Simulation summary

crystal  symmetry  system  method  remark  result
Sr2InSi  Amm2  -  HSEsol  -  lowest Γ-point phonon frequency excluding acoustic modes (imaginary reported as negative) 86.90 cm⁻¹
V$_{5}$W$_{4}$  P$\bar{3}$m1  -  GGA-PBEsol  -  lowest Γ-point phonon frequency excluding acoustic modes (imaginary reported as negative) 112.1 cm⁻¹; phonon-limited basal-plane resistivity at 300 K 9.814 micro-ohm cm; phonon-limited resistivity along the c axis at 300 K 11.12 micro-ohm cm; electron-phonon interaction constant lambda 0.507; electronic MFP λ$_{e}$ (T = 300 K) 6.885 nm
Nb$_{2}$SnSe$_{6}$  P$\bar{3}$m1  -  rev-vdW-DF2  -  lowest Γ-point phonon frequency excluding acoustic modes (imaginary reported as negative) 21.98 cm⁻¹
Nb$_{4}$B$_{2}$SnAs  P$\bar{6}$m2  -  SevenNet-l3i5 (machine-learned potential)  -  lowest Γ-point phonon frequency excluding acoustic modes (imaginary reported as negative) 69.14 cm⁻¹
ZnSnBi2  R3m  -  PET-MAD-S 1.6 (machine-learned potential)  -  lowest Γ-point phonon frequency excluding acoustic modes (imaginary reported as negative) 28.87 cm⁻¹
α-O  C2/m  at 3 GPa  PBEsol+D3(BJ)  -  lowest Γ-point phonon frequency excluding acoustic modes (imaginary reported as negative) 165.1 cm⁻¹
zirconium orthogermanate  Cmmm  -  SevenNet-l3i5 (machine-learned potential)  -  lowest Γ-point phonon frequency excluding acoustic modes (imaginary reported as negative) 139.5 cm⁻¹
BeZn$_{4}$S$_{3}$Te$_{2}$  R3m  +2% biaxial strain in the (10-10) plane, other dimensions held  r²SCAN  -  lowest Γ-point phonon frequency excluding acoustic modes (imaginary reported as negative) 37.04 cm⁻¹
NbAs2  C2/m  -1.5% biaxial strain in the (100) plane  PET-OMat-S (machine-learned potential)  -  lowest Γ-point phonon frequency excluding acoustic modes (imaginary reported as negative) 119.0 cm⁻¹
Sn3ZnO4  Amm2  -1% biaxial strain in the (001) plane  MACE-MPA-0+D3(BJ) (machine-learned potential)  -  lowest Γ-point phonon frequency excluding acoustic modes (imaginary reported as negative) 52.39 cm⁻¹
BaCaAg$_{2}$Sn$_{2}$  Imm2  -2.25% biaxial strain in the (100) plane, other dimensions held  MACE-MPA-0 (machine-learned potential)  -  lowest Γ-point phonon frequency excluding acoustic modes (imaginary reported as negative) 42.69 cm⁻¹
ZrSnO4  I-4m2  +0.8% biaxial strain in the (001) plane  rigid-ion Morse (force field)  -  lowest Γ-point phonon frequency excluding acoustic modes (imaginary reported as negative) 181.4 cm⁻¹
Ga4AsSb3  R3m  -  r²SCAN  -  lowest Γ-point phonon frequency excluding acoustic modes (imaginary reported as negative) 40.40 cm⁻¹
AgCd$_{2}$GaTe$_{4}$  I$\bar{4}$2m  -  GGA-PBEsol  -  lowest Γ-point phonon frequency excluding acoustic modes (imaginary reported as negative) 32.35 cm⁻¹; Tr(κ$_{L}$)/3 at 300 K 3.075 W m⁻¹ K⁻¹; basal-plane (⊥ c) lattice thermal conductivity at T = 300 K 3.083 W m⁻¹ K⁻¹; κ$_{ph}$ ∥ c at 300 K 3.058 W m⁻¹ K⁻¹; κ$_{l}$,avg (300 K, no isotope scattering) 3.105 W m⁻¹ K⁻¹
HgAg$_{2}$I$_{4}$  I$\bar{4}$2m  -  r²SCAN  -  lowest Γ-point phonon frequency excluding acoustic modes (imaginary reported as negative) 27.75 cm⁻¹
VAu$_{5}$  P4/mmm  -  HSE  not the ground state; doubtful  lowest Γ-point phonon frequency excluding acoustic modes (imaginary reported as negative) 36.59 cm⁻¹
Ca$_{4}$AsP$_{11}$  P1  -2% biaxial strain in the (100) plane  GGA-PBEsol  -  lowest Γ-point phonon frequency excluding acoustic modes (imaginary reported as negative) 61.65 cm⁻¹
Ti$_{3}$VC$_{2}$P$_{2}$  P3m1  -  PET-OMAD-S (machine-learned potential)  -  lowest Γ-point phonon frequency excluding acoustic modes (imaginary reported as negative) 167.1 cm⁻¹
Rb$_{2}$I$_{2}$BrCl  Cm  +3.38% shear strain between [001] and [010]  GGA-PBEsol  -  lowest Γ-point phonon frequency excluding acoustic modes (imaginary reported as negative) 21.80 cm⁻¹; mean electronic dielectric constant ε$_{∞}$ 3.448; n$_{avg}$ (long-wavelength limit, mean over directions) 1.857
IrInS  Pmn2$_{1}$  -  MACE-MPA-0 (machine-learned potential)  doubtful: it relaxed to a cell whose proportions differ from the given one's by over 8%  lowest Γ-point phonon frequency excluding acoustic modes (imaginary reported as negative) 66.08 cm⁻¹
L12 CrPd$_{3}$  -  -  GGA-PBEsol  not the ground state  lowest Γ-point phonon frequency excluding acoustic modes (imaginary reported as negative) 150.4 cm⁻¹
LuZrSbO$_{6}$  P312  -  r²SCAN  -  lowest Γ-point phonon frequency excluding acoustic modes (imaginary reported as negative) 84.75 cm⁻¹; mean electronic dielectric constant ε$_{∞}$ 4.003; n$_{avg}$ (long-wavelength limit, mean over directions) 2.001; birefringence Δn (n$_{e}$ − n$_{o}$) -0.179
cobalt arsenide sulfide  Pmn2$_{1}$  +3.6% shear strain between [010] and [001]  DFT-LDA  -  lowest Γ-point phonon frequency excluding acoustic modes (imaginary reported as negative) 161.5 cm⁻¹
MnIn  P6/mmm  -  HISS  -  lowest Γ-point phonon frequency excluding acoustic modes (imaginary reported as negative) 53.45 cm⁻¹